Simulation summary

vdW-DF-cx predicts that GaSe (Iba2) has a crystal density of 5.50 g cm⁻³ and a formation energy with respect to competing phases of 99 meV/atom. As measured, GaSe (phase not stated) has a density of 5.03 g/cm³ (298 K).
r²SCAN gives Hf6V2Ge (P-62m) a largest atomic magnetic moment of 2.02 μB, a magnetization of 0.24 T, an absolute spin polarisation at the Fermi level of 7 % and an energetic preference for ferromagnetism over the lowest-lying alternative ordering of 11 meV per magnetic atom.
r2SCAN+rVV10 predicts that Fe2SBr2 (C2/m) has a crystal density of 4.84 g cm⁻³, a formation energy with respect to competing phases of 66 meV/atom and an atomisation energy per atom of 3.74 eV atom⁻¹.
r²SCAN predicts that PtHg (P4/n) has a calculated VBM–CBM gap of 0.00 eV.